Computed values

DFT-r2SCAN run on WRu4Ga3 [R-3m], Mössbauer hyperfine parameters of 99Ru finished: site-averaged isomer shift δIS (rel. to Ru metal) = -0.47 mm/s
r²SCAN+rVV10 run on BaIrGa [P4/nmm] finished: R at λ = 450 nm = 46 %, R at λ = 550 nm = 42 %, R at λ = 633 nm = 50 %, R at λ = 650 nm = 54 %
DFT-r2SCAN run on YZn3 [Pnma] finished: real part of the dielectric function at 633 nm = -1.7, imaginary relative permittivity (2nk) at 633 nm = 20
r²SCAN+rVV10 run on C14H16O3S [P-1] finished: mean C Bader volume = 9.3 Å^3, mean H Bader volume = 6.6 Å^3, mean O Bader volume = 16.4 Å^3, mean S Bader volume = 27.1 Å^3
DFT-r2SCAN run on Zr2GeN [P63/mmc] finished: average interband ε₂ between 800 and 2500 nm = 31
DFT-HSE06 run on Na3Y(BO3)2 [P21/c] finished: calculated energy band gap = 5.6 eV
r²SCAN+rVV10 run on C15H20BrNO3 [P21] finished: effective mass of electrons along the crystallographic b axis = 4.0 m_e, effective mass of conduction electrons along a direction inclined 10° to the reciprocal lattice vector a* = 17 m_e
r²SCAN+rVV10 run on Cs3K3CaBr8 [R-3m] finished: Vzz at the Cs nucleus = -7.63 ×10²¹ V/m², EFG asymmetry parameter η at the Cs site = 0.22, Cs quadrupolar coupling magnitude = 0.633 MHz, highest nuclear quadrupole resonance frequency of cesium = 0.135 MHz, Vzz at the K nucleus = 0.95 ×10²¹ V/m², EFG asymmetry parameter η at the K site = 0.36
DFT-r2SCAN run on HfZrTiPd4As4 [Pm] (remark: metallic, and in good metals electrons carry most of the heat) finished: K/G = 2.53, longitudinal sound velocity vL = 4.83 km/s, transverse acoustic velocity = 2.46 km/s, Debye velocity = 2.75 km/s, Debye temperature θD = 315 K, minimal lattice thermal conductivity (k_min) = 0.80 W/m·K
DFT-r2SCAN run on VAl [Pmma] finished: interband part of Im ε(ω) at a photon energy of 3 eV = 16, interband part of Im ε(ω) at a photon energy of 5 eV = 10
r²SCAN+rVV10 shifted to the HSE06 gap run on RbMgNpBr6 [P-31c] finished: refractive index in the long-wavelength limit = 1.70, optical permittivity ε_opt = 2.89, refractive index n (λ = 589 nm) = 1.73, Δn (long-wavelength limit) = 0.036, birefringence at a wavelength of 589 nm = 0.042, Abbe's number = 38
r²SCAN+U+rVV10 run on KTl2MnBr6 [P-1] finished: density of states effective mass for electrons = 2.3 m_e, conduction-band effective DOS at 300 K = 8.5e+19 cm^-3, energy separation to the next conduction band of the same spin = 3.56 eV, separation between the spin-up and spin-down conduction band minima = 2.86 eV, hole eff. mass = 2.5 m_e, mdh* = 2.2 m_e
r²SCAN+rVV10 run on C8H14N2O5 [Cc] finished: shortest H–O distance = 1.00 Å, shortest H–N distance = 1.02 Å, shortest C–H distance = 1.09 Å, shortest C–O distance = 1.22 Å
r²SCAN+U run on NiPdTeO6 [P42nm] finished: 3d orbital population per Ni atom (occupied states) = 8.1, occupied Ni 3d band center relative to the valence band maximum = -2.48 eV, 4d orbital population per Pd atom (occupied states) = 7.9, occupied Pd 4d band center relative to the valence band maximum = -3.83 eV, 5s orbital population per Te atom (occupied states) = 0.7, occupied Te 5s band center relative to the valence band maximum = -10.29 eV
DFT-r2SCAN run on beta-LiGaO2 finished: band gap pressure coefficient = 29.1 meV/GPa, calculated V(dE_g/dV) = -2.76 eV, calculated direct band gap deformation potential ∂Eg,dir/∂ln V = -2.76 eV, incompressibility K = 94.8 GPa
r²SCAN+U run on Ca5FeO6 [C2/m] finished: density of states effective mass for electrons = 1.8 m_e, conduction-band effective DOS at 300 K = 6e+19 cm^-3, energy separation to the next conduction band of the same spin = 0.32 eV, hole eff. mass = 28 m_e, mdh* = 18 m_e, hole effective density of states (Nv) at 300 K = 1.9e+21 cm^-3
r²SCAN+rVV10 run on CuNiTe2 [P-4m2] finished: calculated Eg (with SOC) = 0.00 eV
DFT-r2SCAN run on LaPd2GaSi [P4/nmm] finished: real part of the dielectric function at 633 nm = -4.1, imaginary relative permittivity (2nk) at 633 nm = 12
r²SCAN shifted to the HSE06 gap run on Zn3Ga2Cr12Se24 [I-4m2] finished: calculated energy difference ΔE (absorption onset minus band gap) = 0.64 eV, energy at which direct absorption first reaches 10 per micrometre = 2.01 eV, direct contribution to the absorption coefficient at 589 nm = 13 per μm, photovoltaic efficiency limit of a 0.5 μm film from direct optical transitions = 16.8 %
DFT-r2SCAN run on Nb6AuIn [Pm-3] finished: stiffness matrix element C11 = 294 GPa, stiffness matrix element C12 = 120 GPa, stiffness matrix element C44 = 31.1 GPa
DFT-r2SCAN run on HoCu4Ag [F-43m] finished: closest Cu–Cu contact distance = 2.47 Å, shortest Cu–Ag distance = 2.92 Å, shortest Ho–Cu distance = 2.93 Å
DFT-r2SCAN run on BaCuGe [P-6m2] finished: Cu quadrupolar coupling magnitude = 15.2 MHz, highest nuclear quadrupole resonance frequency of copper = 7.58 MHz, Vzz at the Ge nucleus = -6.94 ×10²¹ V/m², EFG asymmetry parameter η at the Ge site = 0.00, Ge quadrupolar coupling magnitude = 32.9 MHz, highest nuclear quadrupole resonance frequency of germanium = 5.48 MHz
r²SCAN+U+rVV10 run on CoTcCl6 [C2/m] finished: separation of the two highest valence bands in the VBM spin channel = 0.02 eV
DFT-HSE06 run on KSrCdBr5 [C2/c] finished: calculated Eg^dir = 4.56 eV, calculated Eg (with SOC) = 4.46 eV
DFT-r2SCAN run on CuGa5S8 [C2] finished: E_form = -0.8 eV atom⁻¹
DFT-r2SCAN run on La2ScNi9 [R-3m] finished: 5d orbital population per La atom (occupied states) = 2.7, lanthanum 5d band centre (filled states only, Fermi level at zero) = -2.82 eV, 4f orbital population per La atom (occupied states) = 0.3, lanthanum 4f band centre (filled states only, Fermi level at zero) = -1.92 eV, 3d orbital population per Sc atom (occupied states) = 1.8, scandium 3d band centre (filled states only, Fermi level at zero) = -2.51 eV
r²SCAN+rVV10 run on Pr2USe5 [Pnma] finished: stiffness matrix element C11 = 93.7 GPa, stiffness matrix element C12 = 52.4 GPa, stiffness matrix element C13 = 40.3 GPa, stiffness matrix element C22 = 130 GPa, stiffness matrix element C23 = 48.0 GPa, stiffness matrix element C33 = 115 GPa
DFT-r2SCAN run on TiRhP [P-62m] finished: Fermi-level DOS projected onto Ti 3d orbitals (per eV per Ti atom) = 0.65, Fermi-level DOS projected onto Rh 4d orbitals (per eV per Rh atom) = 0.39, Fermi-level DOS projected onto P 3p orbitals (per eV per P atom) = 0.11
DFT-r2SCAN run on ordered TiMnIrGa0.5Al0.5 [C222] finished: stiffness matrix element C11 = 231 GPa, stiffness matrix element C12 = 140 GPa, stiffness matrix element C13 = 141 GPa, stiffness matrix element C22 = 192 GPa, stiffness matrix element C23 = 168 GPa, stiffness matrix element C33 = 191 GPa
r²SCAN+rVV10 run on BaBiSb [Cmcm] finished: closest Sb–Sb contact distance = 2.92 Å, closest Bi–Bi contact distance = 3.37 Å, shortest Ba–Sb distance = 3.52 Å
DFT-r2SCAN run on Cu2ZnTiS4 [I-42m] finished: electronic band gap at the r2SCAN level without SOC = 0.77 eV
DFT-r2SCAN run on Rh6BSb2 [C2/m] finished: Sb quadrupolar coupling magnitude = 79.7 MHz, highest nuclear quadrupole resonance frequency of antimony = 23.7 MHz